Calculated properties

## Ba1 Cr3 Cs1 F12 in C2/c
r2SCAN+U results
electron density of states mass: 8.8 m_e
effective density of conduction states at 300 K: 6.6e+20 per cm³
distance to the next conduction band of its spin: 0.00 eV
distance to the conduction bottom of the other spin: 0.08 eV
hole density of states mass: 15 m_e
effective density of valence states at 300 K: 1.5e+21 per cm³

## C7H5CuN6S in P21/c
r2SCAN+rVV10 results
electron density of states mass: 10 m_e
effective density of conduction states at 300 K: 8.2e+20 per cm³
distance to the next conduction band: 0.00 eV
hole mass: 2.8 m_e
hole density of states mass: 6.1 m_e
effective density of valence states at 300 K: 3.8e+20 per cm³

## N6 Sc1 Y5 in C2/m
DFT-r2SCAN results
electron density of states mass: 0.62 m_e
effective density of conduction states at 300 K: 1.2e+19 per cm³
distance to the next conduction band: 1.42 eV
hole mass: 0.50 m_e
hole density of states mass: 1.1 m_e
effective density of valence states at 300 K: 3e+19 per cm³

## Cs3 Er1 La2 Te6 in C2/m
r2SCAN+rVV10 results
electron density of states mass: 1.3 m_e
effective density of conduction states at 300 K: 3.8e+19 per cm³
distance to the next conduction band: 0.23 eV
hole mass: 0.73 m_e
hole density of states mass: 1.3 m_e
effective density of valence states at 300 K: 3.9e+19 per cm³

## ordered Ba0.5Sr0.5SeO4 in R-3
DFT-r2SCAN results
electron density of states mass: 0.55 m_e
effective density of conduction states at 300 K: 1e+19 per cm³
distance to the next conduction band: 1.29 eV
hole mass: 5.1 m_e
hole density of states mass: 7.5 m_e
effective density of valence states at 300 K: 5.2e+20 per cm³

## H6 N4 O4 Pt1 in C2/m
r2SCAN+rVV10 results
electron density of states mass: 2.6 m_e
effective density of conduction states at 300 K: 1.1e+20 per cm³
distance to the next conduction band: 1.16 eV
hole mass: 3.4 m_e
hole density of states mass: 5.1 m_e
effective density of valence states at 300 K: 2.8e+20 per cm³

## BiScS3 in R3c
DFT-r2SCAN results
electron density of states mass: 4.5 m_e
effective density of conduction states at 300 K: 2.4e+20 per cm³
distance to the next conduction band: 0.00 eV
hole mass: 1.0 m_e
hole density of states mass: 3.8 m_e
effective density of valence states at 300 K: 1.9e+20 per cm³

## ScCm2TaO7 in Imma
DFT-r2SCAN results
electron density of states mass: 0.78 m_e
effective density of conduction states at 300 K: 1.7e+19 per cm³
distance to the next conduction band of its spin: 0.08 eV
hole mass: 6.9 m_e
hole density of states mass: 8.9 m_e
effective density of valence states at 300 K: 6.6e+20 per cm³